Crystal & Space group & System & Theory & E_ads(CO) on a metal or metalloid ion [eV] & E_ads(H2O) on a metal or metalloid ion [eV] & Relative energy of adsorption ΔE_ad(CO) − ΔE_ad(H2O) at a surface metal or metalloid ion [eV] \\
\hline
triclinic TiV2O4 (1 1 -2) & P-1, No. 2 & on: cation, u: V 2.5 & r2SCAN+U with 2.5 eV on V & -0.90 & -0.78 & -0.12 \\